DFT results

With rev-vdW-DF2, we obtain for the dissociation of adsorbed IrCl(CO)₃ into adsorbed Ir(CO)₃ and Cl on C₂H₅-precovered Ir(111) (3.9 C₂H₅ per nm²) (supercell area of 1.03 nm²) (remark: this method missed its lab check on clean surfaces' barriers; the layer rearranges into a higher form than its reference, and a lower one may exist; an adsorbed state may be short-lived; it may split as it lands; the saddle has no imaginary mode on a rigid slab) an activation barrier from the adsorbed reactant of 0.32 eV. Calculations on the elementary step CH₃C(O)CHC(CH₂)O* → CH₂C(O)CHC(CH₂)O* + H* at the Al/Ru-terminated (110) surface of RuAl with rev-vdW-DF2 (remark: this method missed its lab check) yield an activation barrier from the adsorbed reactant of 0.41 eV.